With optB88-vdW//rev-vdW-DF2, we obtain for SiH₃F on the (321) surface of molybdenum (remark: the same calculation in rev-vdW-DF2 missed its lab check on binding energies; some starts fell apart, so it may be short-lived) a free energy of adsorption with harmonic vibrational contributions at 200 °C and 10 Pa of -0.94 eV, a free energy of adsorption with harmonic vibrational contributions at 300 °C and 10 Pa of -0.69 eV and a free energy of adsorption with harmonic vibrational contributions at 400 °C and 10 Pa of -0.44 eV. With rev-vdW-DF2, we obtain for HN(CH₃)₂ on the (10-11) surface of ruthenium (remark: this method missed its lab check on binding energies) a free energy of adsorption with harmonic vibrational contributions at 200 °C and 10 Pa of -0.23 eV, a free energy of adsorption with harmonic vibrational contributions at 300 °C and 10 Pa of 0.02 eV and a free energy of adsorption with harmonic vibrational contributions at 400 °C and 10 Pa of 0.27 eV. Calculations on CH₃F adsorbed on C49 TiSi₂(021) with Si termination (a < c < b setting) with optB88-vdW//rev-vdW-DF2 (remark: the same calculation in rev-vdW-DF2 missed its lab check on binding energies) yield a free energy of adsorption with harmonic vibrational contributions at 200 °C and 10 Pa of 0.73 eV, a free energy of adsorption with harmonic vibrational contributions at 300 °C and 10 Pa of 0.91 eV and a free energy of adsorption with harmonic vibrational contributions at 400 °C and 10 Pa of 1.09 eV. Calculations on C2H4 adsorbed on Rh(111) with optB88-vdW//rev-vdW-DF2 (remark: the same calculation in rev-vdW-DF2 missed its lab check on binding energies) yield a free energy of adsorption with harmonic vibrational contributions at 200 °C and 10 Pa of -0.06 eV, a free energy of adsorption with harmonic vibrational contributions at 300 °C and 10 Pa of 0.18 eV and a free energy of adsorption with harmonic vibrational contributions at 400 °C and 10 Pa of 0.41 eV.